Simulation summary

At the WC level, La₃Ga₂ in I4/mmm ((001)-plane biaxial strain: +1.5%) shows an atomic volume of 27.6 Å³/atom.
At the DFT-r2SCAN level, ScRhNiCd in F4̄3m shows an a-axis lattice constant of 6.304 angstrom, a density of 8.456 g/cm^3 and a mean distance to the closest neighbouring atom of 2.730 angstrom.
At the MACE-MPA-0 (machine-learned potential) level, BeMgCd₂Se₄ in P4̄2m shows a single-crystal elastic constant C44 of 26.05 GPa, a maximum zone-centre vibrational frequency of the computational cell of 406.5 cm-1, a Voigt-Reuss-Hill Poisson ratio ν_VRH of 0.326, a v_L (polycrystal) of 4.008 km/s, an isotropic aggregate V_S of 2.035 km/s and a Debye temperature (elastic) of 230.3 K.
At the r²SCAN+rVV10 level, NaMoIn₂F₆ in Fm3̄m shows a m_e* of 0.43 mₑ.